Simulation summary

PBEsol+DMFT run on Mo2InGaO6 (Pm) finished: theoretical band gap = 0.00 eV